Within PBEsol ΔSCF on r2SCAN+rVV10 geometries, a surface Al atom (bonded to 3 Al, and to C and Zn of the adsorbate; 1.7 Å above the adsorbate-free surface's top heavy atom) beside the adsorbed product of the step ZnEt* → Zn* + Et* (earlier: ZnEt2 dissociates at its bond to Et) on bare Al(111) (coverage 0.91 per nm²) (remark: its lab check passed, but had no case like this; the product may have lower forms) is found to have a core-level Al 2p3/2 binding energy (from the Fermi level, calibrated to one measured line) of 72.43 eV and a core-level Al 2p3/2 binding-energy shift (relative to the substrate's own line) of -0.21 eV.